{"formula": "aluminum nitride (AlN)", "case": "N_i-Si_Al complex, Cs geometry, charge q = +1", "xc": "RPBE at r²SCAN's lattice", "length of the defect's N-N bond [Å]": 1.371, "⟨d(Si–N)⟩ over 4 N neighbors of the defect Si [Å]": 1.744}
{"formula": "h-BN", "sg": "P63/mmc", "case": "Mg on B's site next to N on B's site, at the measured lattice, charge +2, C1 symmetry", "xc": "r2SCAN", "length of the defect's shortest N-N bond [Å]": 1.276, "net μ_spin [Bohr magnetons]": 1}
{"formula": "HfO2", "sg": "Pca21", "case": "N on O's site next to N on O's site, charge +4, at a 4-fold site of O, C1 symmetry", "xc": "r2SCAN", "length of the defect's N-N bond [Å]": 1.121, "net μ_spin [Bohr magnetons]": 0}
{"formula": "anatase TiO2", "case": "N_O-N_O complex, charge +2, Ci but nearly C2h symmetry", "xc": "PBEsol at r²SCAN's lattice", "length of the defect's N-N bond [Å]": 1.234}
{"formula": "cubic Y2O3", "case": "N_O-N_O complex, charge state +2, C2 symmetry", "xc": "PBEsol at r²SCAN's lattice", "length of the defect's N-N bond [Å]": 1.276}